First-principles data

Calculations on Au (Fm-3m) with PBE+rVV10L yield a stiffness matrix element C44 of 31.17 GPa, a Poisson's ratio (Voigt–Reuss–Hill average) of 0.434, a longitudinal wave speed cL in a polycrystal of 3.123 km/s, an aggregate shear-wave velocity VS of 1.068 km/s and a ΘD (elastic) of 138.9 K. When it is measured, the C44 is 42 GPa (fcc), the Poisson's ratio is 0.42 (hard drawn), the longitudinal speed of sound is 3240 m/s (293 K, hard drawn), the transverse speed of sound is 1200 m/s (293 K, hard drawn) and the Debye temperature is 178 K (fcc, 298 K, calorimetric).